Computed values

Crystal, Space group, System, Theory, Remark, Result, measured
NbTiGe2Si2, C2, +1.5% shear deformation between [010] and [100], DFT-PBEsol, -, mean nearest-neighbour distance 2.576 Å; minimum first-shell distance around Ti 2.596 Å; distance from titanium to the furthest atom in its first coordination sphere 3.308 Å, -
Pd2Si (dipalladium silicide), Fm-3m, -, DFT-PBE, -, formation energy per atom -0.61 eV atom⁻¹, Pd2Si (P-62m): formation enthalpy = -240 kJ/mol (298 K)
ordered In0.5Ga0.5As0.25Sb0.75, Cm, +1.5% (001) biaxial strain, PET-OMat-S+D3(BJ) (machine-learned potential), -, atomic volume 30.7 Å3/atom, -
AlVGe2, R3m, at 10 GPa, DFT-PBEsol, -, relative volume variation -9.975 %, -
ordered In0.125Ga0.25Al0.625N, P-42m, "ε_biax = -1.5% in the (001) plane, all other strains zero", DFT-PBE, -, mean nearest-neighbour distance 1.913 Å; minimum first-shell distance around Al 1.886 Å; distance from aluminum to the furthest atom in its first coordination sphere 1.899 Å, -
ordered Ge0.375Si0.625, Amm2, +1.5% (001) biaxial strain, GFN1-xTB (tight binding), without LO-TO splitting, ω_max(Γ) 423 cm-1, -
Al3Ru3Ni, Cm, -, rSCAN, -, "near-Fermi-level density of states (DOS, window half-width ≈ 0.2 eV) 0.636 states/eV per atom", -
B2NP, P3m1, -, RPBE, -, elastic tensor component C13 48.28 GPa; elastic tensor component C33 629.6 GPa; elastic tensor component C44 164.4 GPa, -